According to DFT-PBEsol, tetragonal YOCl (P4/nmm) has a bulk modulus of 87 GPa.
At the DFT-PBE level, Pb2ScNbO6 (P4/mmm) (remark: doubtful) shows a hole mass (harmonic mean over directions) of 0.495 m_e.
According to MACE-MPA-0+D3(BJ) (machine-learned potential), InScAl2Se6 (Cm) has a shear modulus (Hill average) of 21.43 GPa, a Young's modulus (Hill average) of 56.39 GPa, a Poisson's ratio (Hill average) of 0.316, a longitudinal speed of sound in a polycrystal of 4.062 km/s, a transverse speed of sound in a polycrystal of 2.108 km/s and an elastic Debye temperature of 244.6 K.
According to CHGNet 0.3.0 (machine-learned potential), ordered In0.5Ga0.5P0.5Sb0.5 (Pmm2) (-2.4% biaxial (001) strain at constant perpendicular cell length) (remark: doubtful: it relaxed to a cell whose proportions differ from the given one's by over 8%) has a lowest optical phonon at the zone centre (negative if imaginary) of 51.43 cm⁻¹.
According to DFT-PBEsol, Mo2Ru2NiSi4 (P3m1) has a formation energy of -0.1 eV per atom.
At the PET-OMAD-S (machine-learned potential) level, K2BrI (P4/mmm) (remark: without LO-TO splitting) shows a highest zone-center phonon frequency of 128 cm⁻¹.
At the PBE0 level, wurtzite GeC shows a calculated band gap of 3.9 eV.
According to DFT-PBEsol, ordered Ga0.5Al0.5As (Pmn2_1) has a volume of 23 Å³ per atom.
At the DFT-PBE level, cubic BaZrO3 (+0.8% (110) biaxial strain) shows an energy relative to the unstrained cell of 1.620 meV/atom and a mean in-plane stress, positive in tension of 2.321 GPa.
According to DFT-PBEsol, Mg5Al (P2/m) has a density of states within about 0.4 eV of the Fermi level of 0.388 states/eV per atom.
At the DFT-PBEsol level, NaIO2F2 (Cmcm) (+2.4% biaxial strain in the (010) plane) (remark: doubtful) shows a mean distance to the nearest neighbour of 1.970 Å, a shortest distance from Na to its first shell of neighbours of 2.326 Å and a longest distance from Na to its first shell of neighbours of 2.426 Å.
According to DFT-PBE, Ga3AlP4 (Amm2) (+2% biaxial strain in the (001) plane, other dimensions held) has a mean distance to the nearest neighbour of 2.414 Å, a shortest distance from Al to its first shell of neighbours of 2.410 Å and a longest distance from Al to its first shell of neighbours of 2.411 Å.